DFT results

[DFT-r2SCAN] Fe3Ge2 [R-3m]: D(E) averaged from about 0.2 eV below to about 0.2 eV above E_F = 0.451 states/eV per atom, electron spin polarization in an energy window around E_F = -10.91 %, maximum local spin moment = 2.441 μB
[DFT-HSE06] V2SnPtS7Te [Cm]: maximum local spin moment = 1.583 μB
[PET-MAD-S 1.6 (machine-learned potential)] Ga₃AuLa₃Ge₂ [P6̄2m], (101̄0) surface plane, 6.3 Å film: E_surf = 0.9 J m⁻²
[DFT (LDA)] Zn₃NbTi₂ [P4/mmm], (110) surface plane, 7.9 Å film (remark: doubtful: it includes the strain energy of another functional's geometry): E_surf = 2.1 J m⁻²
[rev-vdW-DF2] HfSSe [P2₁/m] (remark: doubtful: two programs disagree under rev-vdW-DF2): calculated energy gap = 0.5 eV
[r2SCAN+rVV10] Mn4Co3Ni [I4/mmm], (100) surface, 10.0 Å film: work function φ = 4.5 eV
[HISS] La₂OSe₂ [Cmc2₁], (110) surface plane, 12.0 Å film (remark: doubtful: it includes the strain energy of another functional's geometry): E_surf = 0.9 J m⁻²
[DFT-r2SCAN] AuPdTi₆ [Pm3̄], zinc dopant on a palladium site (Zn_{Pd}), 1 in 4: cell length a = 5.064 Å, average distance from the dopant site to its 12 nearest neighbors = 2.842 Å, ΔV_atom/V_atom = 0.040 %
[DFT-PBEsol] ordered GaP₀.₂₅As₀.₇₅ [P3m1], neutral arsenic vacancy (V_{As}) (site 1 of 6), 48-atom cell, from the pure elements (remark: doubtful): formation energy E_f = 3.0 eV
[DFT-HSE06] Ni₃Mo [P6₃/mmc], (101̄0) surface plane, 13.0 Å film (remark: doubtful: it includes the strain energy of another functional's geometry): E_surf = 2.4 J m⁻²
[optB86b-vdW] TiNa₂O₃, thin film exposing the (001) face, about 8 Å thick, with Li for the outermost Na: ionisation energy = 6.4 eV
[DFT-PBEsol] InMgBr₃ [Pnma], (010) surface plane, 7.8 Å film: E_surf = 0.2 J m⁻²
[DFT-PBEsol] V₃N₂ [R3̄c], (0001) surface plane, 9.4 Å film: E_surf = 3.1 J m⁻²
[DFT-r2SCAN] Y₂Se₂Te [Immm], phosphorus dopant on a tellurium site (P_{Te}), 1 in 7: net spin magnetic moment per cell = 1 μB, maximum local spin moment = 0.634 μB
[DFT-r2SCAN] ordered Sn₁.₅Ge₀.₅SiN₄ [R3m], carbon dopant on a nitrogen site (C_{N}) (next to 2 Si and 2 Sn), 1 in 16: substitution energy = 3.1 eV
[rev-vdW-DF2] TiAuAl, (11-20) film, about 11 Å thick, with Sn for the outermost Al: work function φ = 4.7 eV